{"formula": "wurtzite GaN with Y on 16.7% of the cation sites", "case": "(0001) film at +1% biaxial strain, one quasi-random Ga40Y8N48 cell", "xc": "DFT (r2SCAN)", "remark": "the same calculation in r2SCAN+rVV10 missed its lab check", "optical permittivity perpendicular to c": 5.81, "optical permittivity along c": 5.85}
{"formula": "bare bixbyite Y2O3(111)", "case": "reaction Y(acac)3* + 3 H* (on O) → Y vacancy holding 3 H + Y(acac)3(g) at a top Y atom (originally bonded to 5 O), 1.94 nm² cell", "xc": "HSE06-D3(BJ)//r²SCAN+rVV10", "remark": "not checked against measurements; a state may be metastable", "desorption energy of the etch product [eV]": 5.73}
{"formula": "tetragonal (P42/nmc) Hf0.5Zr0.5O2 with Al on 6.25% of the cation sites, Ga on 6.25% of the cation sites and compensating vacancies on 3.12% of the O sites", "case": "stress-free, one quasi-random Hf14Zr14Al2Ga2O62 cell", "xc": "r²SCAN+rVV10", "remark": "the tetragonal cell is distorted, and is tetragonal only on average", "volume per cation site [Å³]": 33.27}
{"formula": "bare Cu(111) substrate", "case": "ordered monolayer of the carboxylic acid C9H18O2 (R-COOH → RCOO* + ½ H2, R = octyl), molecules packed at 4.55 per nm², 1 to a cell", "xc": "rev-vdW-DF2", "number of gauche bonds in the tails [per cell]": 0, "mean number of bonds to the surface [per molecule]": 2, "mean bond length from the molecule's O to the surface's Cu [Å]": 1.99}